{"formula": "InGaAlP3", "sg": "P3m1, trigonal", "xc": "GW (G0W0@PBE)", "calculated electronic band gap [eV]": 1.64}
{"formula": "SnSiC2", "sg": "P-4m2, tetragonal", "case": "under biaxial strain of +0.5% in the (100) plane", "xc": "MS2", "calculated electronic band gap [eV]": 1.19}
{"formula": "Lu2Pd2Sn", "sg": "P4/mbm, tetragonal", "case": "cell parameters taken from Lu2Pd2Pb", "xc": "DFT (r2SCAN)", "calculated electronic band gap [eV]": 0.00}
{"formula": "hafnium zirconate", "sg": "P2_1/c, monoclinic", "case": "cell parameters taken from HfVO4", "xc": "DFT (r2SCAN)", "calculated electronic band gap [eV]": 4.59}